crystal, space group, case, functional, result
WMoSe₄, -, "2D slab, ε = +2.25% along the shortest lattice translation, zero transverse strain", SevenNet-l3i5 (machine-learned potential), "elastic strain energy 4.377 meV/atom; σ2D (uniaxial, tensile positive) 1.914 N/m"
Sn₃Se₂Te, P-3m1, -, GGA-PBE, bulk elastic modulus 46 GPa
Sr₂RuBiO₆, P4/mmm, -, GGA-PBE, formation energy -1.69 eV atom⁻¹
AuPt, P4/mmm, -, GGA-PBEsol, average volume per atom 15.9 Å³/atom
BaAg2GeS4, I-42m, +3% biaxial strain in the (001) plane, GGA-PBEsol, elastic strain energy 11.86 meV/atom; average of the two in-plane principal stresses (tension taken as positive) 2.844 GPa
In₃ScN₄, Pc, -, r²SCAN, ρ_calc 6.023 g/cc; mean distance to the closest neighbouring atom 2.134 Å; a 5.649 Å; lattice parameter b 7.081 Å; cell length c 6.140 Å; conventional unit cell angle β 90.02 °
VPt₂Te₆, -, 2D slab, vdW-DF-cx, WF 4.72 eV
Sn3GeSSe7, -, sheet, HSE06+D3(BJ), computed band gap Eg 1.18 eV
Mn₃Al, I4/mmm, (001) plane strained biaxially by +1%, optB86b-vdW, average volume per atom 12.1 Å³/atom
AlGaO₃, R3c, -, r²SCAN, average volume per atom 9.0 Å³/atom
NaLiMn3O7, Fmmm, -, PBE+U, formation energy -1.96 eV atom⁻¹
L10 PtPd, -, (001) plane strained biaxially by +0.75%, DFT-LDA, density of states within about 0.2 eV of the Fermi energy 1.901 states/eV per atom; ⟨vF⟩ 3.240 10⁵ m/s
TaNbAsP, Pmm2, uniaxially strained by +1.6% along [010], PET-OMAD-S (machine-learned potential), elastic strain energy 2.238 meV/atom; uniaxial stress (tension positive) 2.824 GPa
Ba₃ZrSn₂O₉, Cmmm, -, rigid-ion Morse (force field), average volume per atom 14.3 Å³/atom
Mn₆GaBi, P-6m2, -, WC, density of states within about 0.2 eV of the Fermi energy 0.963 states/eV per atom; electron spin polarization in an energy window around EF 3.99 %; maximum atom-resolved spin moment 1.830 μ_B
Rb₂LaV₂O₇, P-1, -, PBE+U, total magnetic moment per atom 0.08 μB/atom